DFT results

According to r2SCAN, trigonal TaV$_3$Ga$_2$C$_2$ [P3m1] has a formation energy from the elements of -0.59 eV per atom. According to PBEsol+SOC, orthorhombic Rb-Li-Bi compound RbLi2Bi [#59] has a formation energy from the elements of -0.49 eV per atom. According to HSE06, Y3Sc2In2N7 [I4/mmm] has a formation energy from the elements of -1.25 eV per atom. At the PET-MAD-S 1.6 (machine-learned potential) level, orthorhombic TiNbCSi [Pmm2] shows a formation energy from the elements of -0.35 eV per atom. According to LDA, monoclinic Mo$_3$S$_3$SeTe$_2$ [Cm] (remark: doubtful: it includes the strain energy of another functional's geometry) has a formation energy from the elements of -0.75 eV per atom. According to r2SCAN, BaTiN2 [I-42d] has a formation energy from the elements of -1.47 eV per atom. At the optPBE-vdW level, orthorhombic Ta-Nb-W-Ru compound Ta2NbWRu2 [#65] shows a formation energy from the elements of -0.27 eV per atom. At the vdW-DF-cx level, monoclinic Ir$_2$RhP$_3$I$_5$Cl [Cm] (remark: doubtful: it includes the strain energy of another functional's geometry) shows a formation energy from the elements of -0.47 eV per atom. According to r2SCAN+D3(BJ)-ATM, LaAuCdGe2 [I-4m2] has a formation energy from the elements of -0.55 eV per atom. According to MACE-MPA-0 (machine-learned potential), HfZrNi4 [F-43m] has a formation energy from the elements of -0.45 eV per atom. According to PBEsol, tetragonal ordered BaSe$_{0.5}$Te$_{0.5}$ [P4/mmm] has a formation energy from the elements of -1.90 eV per atom. At the r2SCAN+SOC level, tetragonal Ga$_5$NAs$_4$ [I-4] shows a formation energy from the elements of -0.40 eV per atom.